formula; space group; case; functional; remark; highest Γ-point phonon frequency [cm^-1]
Ti4Al3; P6/mmm; +1.5% shear strain between [1-100] and [0001]; GGA-PBEsol; without LO-TO splitting; 500